According to RPBE-D3(0) on r2SCAN+rVV10 geometries, one Si atom on suspended monolayer hexagonal BN with a tetravacancy of one N and its three bonded neighbours (in the landing configuration) (remark: bonds of the sheet break open) has a size of the largest atomic magnetic moment antiparallel to the main moment, integrated over its PAW sphere of 0.52 Bohr magnetons and a maximum atomic magnetic moment, absolute value integrated over the PAW sphere of 0.53 Bohr magnetons. At the rev-vdW-DF2 on r2SCAN+rVV10 geometries level, one N2 molecule on free-standing graphene with a six-atom hole (one ring) (in its physisorption well) (remark: the molecule can also react with the sheet) shows a size of the largest atomic magnetic moment antiparallel to the main moment, integrated over its PAW sphere of 0.52 Bohr magnetons and a maximum atomic magnetic moment, absolute value integrated over the PAW sphere of 0.52 Bohr magnetons.